Calculated properties

Q: What does PBE0-D3(BJ) give for the gas-phase reaction Al(CH3CH(CH2)CH3)2(MeCp) → Al(CH3CH(CH2)CH3)(MeCp)(CH3) + CH3CHCH2 (remark: a bond opens before this saddle, over an unknown barrier)?
A: The ν‡ (magnitude of the imaginary frequency) is 435 cm^-1, the length of the breaking C-C bond at the TS is 2.147 Å, the d(Al–C) at the transition state for the bond being cleaved is 2.026 Å and the Al-C separation at the saddle point for the nascent bond is 2.086 Å.

Task: estimate the PBE0-D3(BJ) result for the gas-phase reaction Ti(NEt2)4 + H2S → Ti(NEt2)3(SH) + HNEt2.
Answer: modulus of the imaginary harmonic frequency of the transition structure 896 cm^-1, r‡(S···H), breaking 1.603 Å, r‡(Ti···N), breaking 2.043 Å, interatomic distance between nitrogen and hydrogen in the transition state, for the bond that forms 1.365 Å and interatomic distance between titanium and sulfur in the transition state, for the bond that forms 3.814 Å

Q: What does PBE0-D3(BJ) give for the gas-phase reaction B(NiPr2)3 → BH(NiPr2)2 + iPrN=CMe2?
A: The modulus of the imaginary harmonic frequency of the transition structure is 455 cm^-1, the r‡(C···H), breaking is 1.825 Å, the r‡(B···N), breaking is 1.739 Å and the interatomic distance between boron and hydrogen in the transition state, for the bond that forms is 1.286 Å.

Task: estimate the PBE0-D3(BJ) result for the gas-phase reaction SnI4 + H2S → SnI3(SH) + HI.
Answer: modulus of the imaginary harmonic frequency of the transition structure 340 cm^-1, r‡(S···H), breaking 1.580 Å, r‡(Sn···I), breaking 3.249 Å, interatomic distance between iodine and hydrogen in the transition state, for the bond that forms 1.954 Å and interatomic distance between tin and sulfur in the transition state, for the bond that forms 2.546 Å

Task: estimate the PBE0-D3(BJ) result for the gas-phase reaction ZnCl(NHEt) → ZnHCl + HN=CHMe.
Answer: modulus of the imaginary harmonic frequency of the transition structure 748 cm^-1, r‡(C···H), breaking 1.655 Å, r‡(Zn···N), breaking 1.992 Å and interatomic distance between zinc and hydrogen in the transition state, for the bond that forms 1.682 Å

Task: estimate the PBE0-D3(BJ) result for the gas-phase reaction Si(OMe)4 + HF → SiF(OMe)3 + MeOH.
Answer: modulus of the imaginary harmonic frequency of the transition structure 470 cm^-1, r‡(F···H), breaking 1.265 Å, r‡(Si···O), breaking 1.771 Å, interatomic distance between oxygen and hydrogen in the transition state, for the bond that forms 1.091 Å and interatomic distance between silicon and fluorine in the transition state, for the bond that forms 2.060 Å

Task: estimate the PBE0-D3(BJ) result for the gas-phase reaction Al(EtCp)I2 → AlHI2 + cyclo[C(CHCH3)CHCHCHCH] (remark: a bond opens before this saddle, over an unknown barrier).
Answer: ν‡ (magnitude of the imaginary frequency) 414 cm^-1, d(C–H) at the transition state for the bond being cleaved 1.946 Å, d(Al–C) at the transition state for the bond being cleaved 3.056 Å and Al-H separation at the saddle point for the nascent bond 1.639 Å

Task: estimate the PBE0-D3(BJ) result for the gas-phase reaction SiH3(NEt2) + H2O → SiH2(NEt2)(OH) + H2.
Answer: modulus of the imaginary harmonic frequency of the transition structure 1157 cm^-1, r‡(O···H), breaking 1.128 Å, r‡(Si···H), breaking 1.758 Å, interatomic distance of the forming hydrogen-hydrogen bond in the transition structure 1.134 Å and interatomic distance between silicon and oxygen in the transition state, for the bond that forms 1.888 Å

Q: What does PBE0-D3(BJ) give for the gas-phase reaction AlCl2(O2CH) → AlHCl2 + CO2?
A: The modulus of the imaginary harmonic frequency of the transition structure is 465 cm^-1, the r‡(C···H), breaking is 1.750 Å, the r‡(Al···O), breaking is 1.929 Å and the interatomic distance between aluminum and hydrogen in the transition state, for the bond that forms is 1.650 Å.

Q: What does PBE0-D3(BJ) give for the gas-phase reaction Sn(NiPr2)4 → Sn(NHiPr)(NiPr2)3 + propene?
A: The modulus of the imaginary harmonic frequency of the transition structure is 1078 cm^-1, the r‡(C···H), breaking is 1.685 Å, the r‡(N···C), breaking is 1.574 Å and the interatomic distance between nitrogen and hydrogen in the transition state, for the bond that forms is 1.150 Å.

Task: estimate the PBE0-D3(BJ) result for the gas-phase reaction BH2(OH) → BH + H2O.
Answer: modulus of the imaginary harmonic frequency of the transition structure 1296 cm^-1, r‡(B···H), breaking 1.567 Å, r‡(B···O), breaking 1.571 Å and interatomic distance between oxygen and hydrogen in the transition state, for the bond that forms 1.057 Å

Q: What does PBE0-D3(BJ) give for the gas-phase reaction Co(acac)(cod) + H2 → CoH(cod) + Hacac (acac: acetylacetonato, cod: 1,5-cyclooctadiene) (remark: a ground state's spin is unsure)?
A: The modulus of the imaginary harmonic frequency of the transition structure is 341 cm^-1, the transition-state H-H bond length (bond being broken) is 1.122 Å, the r‡(Co···O), breaking is 3.150 Å, the interatomic distance between oxygen and hydrogen in the transition state, for the bond that forms is 1.133 Å and the interatomic distance between cobalt and hydrogen in the transition state, for the bond that forms is 1.649 Å.

Task: estimate the PBE0-D3(BJ) result for the gas-phase reaction Ti(NMe2)(OMe)3 → TiH(OMe)3 + MeN=CH2.
Answer: modulus of the imaginary harmonic frequency of the transition structure 157 cm^-1, r‡(C···H), breaking 1.988 Å, r‡(Ti···N), breaking 2.350 Å and interatomic distance between titanium and hydrogen in the transition state, for the bond that forms 1.760 Å

Q: What does PBE0-D3(BJ) give for the gas-phase reaction GaH2(OtBu) → GaH2(OH) + Me2C=CH2?
A: The modulus of the imaginary harmonic frequency of the transition structure is 1683 cm^-1, the r‡(C···H), breaking is 1.317 Å, the r‡(O···C), breaking is 2.030 Å and the interatomic distance between oxygen and hydrogen in the transition state, for the bond that forms is 1.313 Å.

Q: What does PBE0-D3(BJ) give for the gas-phase reaction Al(C2H5)Br2 → AlHBr2 + C2H4?
A: The ν‡ (magnitude of the imaginary frequency) is 661 cm^-1, the d(C–H) at the transition state for the bond being cleaved is 1.742 Å, the d(Al–C) at the transition state for the bond being cleaved is 2.098 Å and the Al-H separation at the saddle point for the nascent bond is 1.651 Å.

Task: estimate the PBE0-D3(BJ) result for the gas-phase reaction Ti(NEt2)4 + NH3 → Ti(NH2)(NEt2)3 + HNEt2.
Answer: modulus of the imaginary harmonic frequency of the transition structure 1198 cm^-1, r‡(N···H), breaking 1.269 Å, r‡(Ti···N), breaking 2.206 Å, interatomic distance between nitrogen and hydrogen in the transition state, for the bond that forms 1.289 Å and interatomic distance between titanium and nitrogen in the transition state, for the bond that forms 2.239 Å